According to r2SCAN + harmonic transition-state theory, a V_O defect in the vicinity of the interface between HfO2/SiO2 and Si0.75Ge0.25(001) coherently strained to Si (0.3 Å into the Si0.75Ge0.25 from interface 1, the upper (001) face of Si0.75Ge0.25 against SiO2, total charge +1, reaction: Si-H-Si → Si-Si + H on a nearby anion) (remark: one path at one site in one model; the products have a lower arrangement; only H's modes are counted; no tunnelling; not checked against measurements) has a kH/kD for the reverse reaction at 125 °C of 4.6 and a kH/kD for the reverse reaction at 400 °C of 2.6.
According to CCSD(T)//ωB97X-D3(BJ), the IrHCl2⁻ + Cl dissociation channel of electron attachment to an isolated IrHCl3 molecule (remark: not checked against measurements) has an Eth (thermochemical, 0 K) of -0.67 eV.
According to PBEsol on HSE06 geometries, Mg on In's site in bixbyite In2O3 (Ia-3) (charge +1, spin 1, on the In site with 6 O at a mean 2.19 Å, about C1 symmetry, nucleus: O with 1 Mg at 2.20 Å and 2 In at 2.20 to 2.30 Å, with the most spin) (remark: a lower, rearranged state exists) has an isotropic hyperfine interaction with the oxygen-17 nucleus of -10.1 MHz, a ¹⁷O dipolar hyperfine coupling T (A∥ = a_iso + 2T) of -38.2 MHz, a ¹⁷O quadrupolar coupling constant CQ of -8.11 MHz and a ∫(ρ↑ − ρ↓) dV over the atom's Voronoi cell of 0.524 electrons.
At the DFT-HSE06 level, the B_Ge defect in hexagonal germanium(IV) oxide (charge +1, spin 1, about C1 symmetry, nucleus: O with 1 B at 1.38 Å and 1 Ge at 1.76 Å, 2.38 Å from the atom with the most spin) (remark: a lower, rearranged state exists) shows a p contribution to the site's PAW-sphere spin magnetisation of 0.069 electrons.
At the r2SCAN+rVV10 level, the reaction MoO2Cl* + H2 → (MoO2Cl·H2)* (with its H-H bond parted) on amorphous WO3 with 4.1 OH per nm² (a model of tungsten's native oxide), carrying the product of O-H* + MoO2Cl2 → O-MoO2Cl* + HCl (surface cell area 1.46 nm²) (remark: one patch of a glass that a learned potential made; the precursor's own reaction is doubtful) shows a H-O distance at the transition state (a bond that the reaction forms, shorter of two) of 1.27 Å, a H-O distance at the transition state (a bond that the reaction forms, longer of two) of 1.29 Å, a H-H distance at the transition state, for a bond that the reaction breaks of 1.05 angstrom and a lower bound on the imaginary frequency of the transition state of 1689 cm^-1.
According to r2SCAN+rVV10 with HSE06 band edges, the Au_Ge defect in alpha-germanium(II) telluride (Δμi = 0 for all elements, relative to the elemental phases) (remark: not checked against measurements) has a formation energy (EF = Eg/2) of 0.06 eV and a most stable charge state with the Fermi level at midgap of -1 e.
According to r2SCAN+rVV10, wurtzite Al0.67Sc0.33N doped with 16.7% B on the cation sites (ε = -3% (biaxial), (0001) film, Al24Sc16B8N48 SQS supercell, collective wurtzite-to-wurtzite inversion via the layered-hexagonal geometry) (remark: not checked against measurements) has a polarization reversal barrier of 291.3 meV per formula unit and a relative energy of the reversed state (initial state = 0, dopants not redistributed) of 15.4 meV per formula unit.
According to transition-state theory on r2SCAN+rVV10, tricarbonyl(cycloheptatriene)molybdenum adsorbed on a full inhibitor layer of (dimethylamino)trimethylsilane (bound by SiMe3(NMe2) → SiC5H14N* + ½ H2; 2.0 per nm²), less one molecule per cell, on pristine Mo(110) (surface cell area 1.54 nm²) (remark: not checked against measurements; the adsorbed molecule has taken so much charge that it has all but reacted; with estimated vibrations) has an Arrhenius activation energy Ea,des for desorption of the intact molecule, T = 250 °C of 5.91 eV, a log10 of the pre-exponential factor for molecular desorption in s⁻¹ at 250 °C of 21.3, a log10[k_des,mol (s⁻¹)] at 150 °C of -49.0, a log10[k_des,mol (s⁻¹)] at 250 °C of -35.6 and a log10[k_des,mol (s⁻¹)] at 350 °C of -26.4.
At the CCSD(T)//ωB97X-D3(BJ) level, the gas-phase dissociative electron attachment e⁻ + CF3CH2CHF2 → CHF2CH2CF2⁻ + F (parent molecule: 1,1,1,3,3-pentafluoropropane) (remark: not checked against measurements) shows an Eth (thermochemical, 0 K) of 4.12 eV.
According to transition-state theory with Eckart tunneling on CCSD(T)//ωB97X-D3(BJ), the homogeneous gas reaction in which RhCl(PF3)2 oxidatively adds H2O to afford RhH(OH)Cl(PF3)2 (remark: the same calculation in ωB97M-V missed its lab check on rates; may be far slower at low pressure; its basis overbinds saddles with such heavy atoms, so the barrier is probably too low) has a log₁₀[k∞(100 °C)/(cm³ molec⁻¹ s⁻¹)] of -23.3, a log₁₀[k∞(200 °C)/(cm³ molec⁻¹ s⁻¹)] of -21.2, a log₁₀[k∞(300 °C)/(cm³ molec⁻¹ s⁻¹)] of -19.9 and a log₁₀[k∞(400 °C)/(cm³ molec⁻¹ s⁻¹)] of -18.9.
According to ωB97M-V/SMD//B3LYP-D4, intermediate 2 of the aqueous SiH3-SnH3 + HF reaction (Si-Sn bond breaking, cluster model of SiGeSn) (3 further explicit waters, etchant at 1 mol/L, associative path; at this point: with the bond broken and a new group on the center) has a central Si atomic charge (IAO) of 1.08 e, a net atomic charge of the leaving Sn from IAO population analysis of -0.18 e and a Wiberg bond index of the newly formed Si–F bond of 0.57.
At the DFT-r2SCAN level, V_O near the a-Al2O3/a-InGaZnO4 interface (1.4 Å into the amorphous Al2O3 from interface 2, total charge +2, reaction: H in the O vacancy + H on a nearby anion → the vacancy + H2) (remark: one path at one site in one model; the start differs between HSE06 and r2SCAN; not checked against measurements) shows an ETS − EIS of 1.29 eV.
At the PBEsol ΔSCF on r2SCAN geometries level, a Ti atom (bonded to 6 N at 2.09 to 2.13 Å; 4.2 Å into the electrode from the electrode's outer plane) in a stack of TiN(001)/a-HfO2/TiN(001) MIM structure (remark: atoms' shifts narrowly missed their lab check; one small model of the interface; the stack has a lower, rebuilt form) shows a Ti 2p3/2 BE (vs. EF, calibrated to one measured line) of 455.60 eV, a ΔEB(Ti 2p) relative to the mean line inside the electrode of -0.01 eV, a ΔEB(Ti 2p, initial state) relative to the electrode interior mean of -0.01 eV and a Ti 2p BE shift due to final-state effects, relative to the mean BE inside the electrode of 0.00 eV.
At the r2SCAN+rVV10 level, wurtzite AlN doped with 33.3% In on the cation sites ((0001) film, +2% biaxial strain, one Al32In16N48 SQS, lowest-barrier unconstrained switching path found, 48 f.u.) shows a V/N_cation at the transition state of 24.68 Å³, a c/a ratio at the transition state of 1.577 and a calculated bandgap (at the transition state) of 2.01 eV.
At the DFT-PBEsol level, tungsten silicide (I4/mmm) (C11b structure, uniaxial tension along [110], all other stress components relaxed) (remark: the same calculation in r2SCAN missed its lab check; in r2SCAN an instability sets in before the peak) shows a theoretical tensile strength, taken at the first true-stress peak of 43.8 GPa.
According to rev-vdW-DF2//r2SCAN+rVV10, bis(ethylcyclopentadienyl)ruthenium adsorbed on a full inhibitor layer of hexafluoroacetylacetone (enol) (bound by Hhfac → C5HO2F6* + ½ H2; 2.7 per nm²), less one molecule per cell, on pristine Cu(111) (surface cell area 1.48 nm²) (remark: not checked against measurements; the inhibitors move aside, over an unknown barrier) has an adsorption energy of the intact molecule, negative when bound of -1.10 eV.
At the rev-vdW-DF2 level, an ordered monolayer of the carboxylic acid C5H10O2 (R-COOH → RCOO* + ½ H2, R = butyl) on clean ruthenium (0001) surface (1-molecule cell, 5.29 molecules/nm²) shows a number of gauche defects in the chains of 0 per cell, an average number of bonds formed with the substrate of 2 per molecule and an average distance from the adsorbate's O to the surface Ru atoms it is bonded to of 2.10 angstrom.
At the DFT-PBEsol level, layered hexagonal (held flat) AlN with compensating vacancies on 2.08% of the cation sites and compensating vacancies on 2.08% of the N sites (fully relaxed Al47N47 supercell) (remark: the same calculation in HSE06 missed its lab check) shows a calculated bandgap (counting any defect levels) of 1.38 eV.
At the scalar-relativistic r2SCAN level, a pair of neutral B and Cl atoms in vacuum (most stable electronic state found, E = 0 for the dissociated atoms) (remark: not checked against measurements) shows a pair interaction energy at an interatomic distance of 0.7 Å of 101.6 eV, a pair interaction energy at an interatomic distance of 0.8 Å of 64.64 eV, a pair interaction energy at an interatomic distance of 0.9 Å of 38.15 eV, a pair interaction energy at an interatomic distance of 1 Å of 20.71 eV, a pair interaction energy at an interatomic distance of 1.1 Å of 9.736 eV and a pair interaction energy at an interatomic distance of 1.2 Å of 3.009 eV.
At the DFT-r2SCAN level, an H atom (of a hydroxyl; nearest O at 0.972 and 2.93 Å; its O has In at 2.27 Å (which has 6 O), In at 2.28 Å (6 O), In at 2.62 Å (6 O)) at interstitial H (charge +1; as a hydroxyl; nearest metals In at 2.6 Å, In at 2.6 Å, In at 3.0 Å, Ga at 3.2 Å and In at 3.8 Å) in amorphous In-Ga-Zn-O (In:Ga:Zn = 3:1:1) (remark: such values missed their lab check, which had only other elements; a learned potential made the glass) shows a C_Q(²H) of 0.291 MHz and an electric-field-gradient (EFG) asymmetry η of 0.05.
At the rev-vdW-DF2 level, substitutional Zn at the Si site 2.6 Å below the Si-terminated (011) surface of MnP-type RhSi (crystal axes b, a, c in order of increasing length) shows a height h of Zn above the top atoms of the bare surface of -2.47 angstrom, an off-site displacement of Zn of 0.11 angstrom, a shortest Zn–Rh distance of 2.51 angstrom, a shortest Zn–Si distance of 2.68 angstrom, a Bader charge on Zn of 0.39 e and a maximum displacement of the host atoms of 0.26 angstrom.
At the r2SCAN+rVV10 level, imidazole adsorbed on methylated a-SiO2 slab modeling SiOCH, bearing 2.8 Si-CH3 groups and 1.4 OH groups per nm² (surface cell area 1.45 nm²) (remark: not checked against measurements; one patch of a glass that a learned potential made; the slab may have a lower form) shows an adsorption energy of the intact molecule, negative when bound of -1.08 eV.
At the DFT-r2SCAN level, interstitial H in Au (Fm-3m) (remark: not checked against measurements) shows a relative formation energy of H (most stable site = 0) of 0.00 eV.
At the DD-r2SCAN level, the Os_Ga defect in indium gallium zinc oxide (P2/m) (ordered-cation model, N↑ − N↓ equivalent to 2 μB at q = +3 and 1 μB at q = +2) (remark: the carrier changes its orbital on the way; such barriers missed their lab check, and real ones can be far lower) shows a Marcus barrier for conduction-band electron capture by the +3 charge state of 0.58 eV, a classical h⁺ capture barrier (CCD curve crossing, q_initial = +2) of 0.10 eV and an activation barrier for capture of a hole at charge +2, Marcus model of 0.09 eV.
At the optB88-vdW//PBE0-D3(BJ) level, the gas-phase reaction Al(CH3CH(CH2)CH3)Cl2 → Al(CH3CH(CH2)CH3)Cl + Cl (remark: not checked against measurements) shows an enthalpy of reaction at 298 K of 473.6 kJ/mol.
At the DFT-PBEsol level, Ba-substituted perovskite SrTiO3 (3 Ba on Sr sites per 4 formula units) (lowest arrangement found, (111) film at 0% biaxial strain, space group Pm, pseudocubic axes a ≤ b ≤ c) (remark: the same calculation in PBEsol on the r2SCAN+rVV10 structure missed its lab check; for one orientation of the dopants) shows an ε∞ along a of 6.11, a clamped-ion permittivity along the b axis of 6.01 and a c-axis electronic dielectric constant of 6.01.
According to PBE0-D3(BJ)//ωB97X-D3(BJ), the gas-phase dissociative ionization e⁻ + BMe3(NH3) → BMe3 + NH3⁺ + 2 e⁻ (remark: not checked against measurements) has an Eth (thermochemical, 0 K) of 10.59 eV.
According to r2SCAN+rVV10, Ag5 on θ-TaN(0001) terminated by a full NH layer in place of the next N (before reaction with the surface) (remark: this method missed its lab check; a larger cell may hold a lower, longer shape; the program warned about an electronic state; the slab's magnetism may be an artefact; an idealized termination) has an energy of the heaped or upright form less the flat-lying form of -0.42 eV.
At the DFT-PBEsol level, polar orthorhombic (Pca21) Hf0.5Zr0.5O2 with Be on 6.25% of the cation sites and compensating vacancies on 3.12% of the O sites (stress-free, one quasi-random Hf15Zr15Be2O62 cell) shows a direction-averaged clamped-strain static permittivity of 24.5, a κ along the long axis a (static, fixed strain) of 20.6, an ε22(0), electronic plus ionic, at fixed strain of 25.5 and a static relative permittivity εr along the polar c-axis at constant strain of 27.3.
At the HSE06 (partly with r2SCAN force constants) + T-matrix and Boltzmann transport level, the O_N defect in gallium mononitride (defects of charge +1 at 1×10²⁰ cm⁻³, no scattering by free electrons or holes, mean over crystal directions) (remark: the same calculation in r2SCAN missed its lab check on dopants that give free carriers; the defect's scattering is probably a little low) shows a LTC at 300 K with a 20 nm boundary MFP of 19.2 W m⁻¹ K⁻¹, a LTC at 300 K with a 100 nm boundary MFP of 49.5 W m⁻¹ K⁻¹ and a LTC at 300 K with a 1000 nm boundary MFP of 111 W m⁻¹ K⁻¹.
According to HSE06 (relaxed in HSE06), self-trapped holes (a peroxide at charge +2) in amorphous Ga-Zn oxide (Ga:Zn = 1:5) (mean over sites at the top of the valence band) (remark: a learned potential made the glass; not checked against measurements, and a related check on crystals missed) has an effective electron–electron correlation energy U of -0.64 eV.
According to CCSD(T)//ωB97X-D3(BJ), the capture of a free electron by vapor-phase Mo(CO)2 with dissociation to Mo(CO)⁻ + CO (remark: not checked against measurements; a ground state's spin is unsure) has an Eth (thermochemical, 0 K) of 0.71 eV.